Calculated properties

| Compound | Space group | lab value | Functional | Result |
|---|---|---|---|---|
| trigonal Sc5Zr3In4N4 | P3m1, #156 | - | r²SCAN | decomposition energy (negative if stable) 23 meV/atom; electronic DOS g(E_F) 0.34 per eV per atom |
| RhGaGe | F-43m | - | PBEsol | Allen–Dynes logarithmic average frequency 3.8 meV; defect-free London length λ_L 55 nm; clean-limit coherence length 17 nm; superconducting gap variation over the Fermi surface 13 %; electron–phonon coupling constant times mean square phonon energy 179 meV² |
| orthorhombic KPdH4 | Cmcm, #63 | - | r2SCAN+rVV10 | calculated density 3.14 g/cc; E_coh per atom 2.59 eV per atom; electronic DOS g(E_F) 0.044 per eV per atom |
| orthorhombic BTO (BaTiO3) | Cmc21, #36 | BaTiO3 (tetragonal, P4mm): band gap 3.3 eV | HSE06 | calculated E_g 3.70 eV |
| monoclinic CdSbO2Br | P21/m, #11 | - | r2SCAN+rVV10 | magnetic moment per atom 0.00 μ_B/atom |
| orthorhombic Lu2Ni2Pb | Cmmm, #65 | - | r2SCAN+rVV10, from the Fermi surface | average plasma frequency ω_p 4.88 eV |
| orthorhombic tungsten difluoride dioxide (WO2F2) | Cmcm, #63 | - | LDA | calculated density 6.93 g/cc |
| triclinic Te3O7 | P-1, #2 | - | HSE06 | calculated direct band gap 3.04 eV |